Crystal	Case	Theory	Nearest Al neighbour distance from the B solute [Å]	Nearest Cu neighbour distance from the B solute [Å]	Bader partial charge of the B impurity atom [e]	Voronoi cell volume of the B solute [Å^3]
boron interstitial solute in the (112)[1-10] symmetric tilt grain boundary of the θ-CuAl2 phase	most stable site, one solute atom per 0.83 nm²	r²SCAN	2.08	2.24	-2.65	10.4